Calculated properties

Crystal	Case	Functional	Remark	Bond length averaged over the stretching bonds [angstrom]
(101) face of α-cristobalite SiO$_{2}$ bearing 2.4 –OSi(CH3)3 and 2.4 –OH groups per square nanometer	band of the symmetric Si-C stretch of CH3 bonded to Si (mixed with the motion of the slab's own bonds; 4 modes per cell), slab model with a cell area of 1.6 nm²	PBEsol	one of several forms of this termination	1.865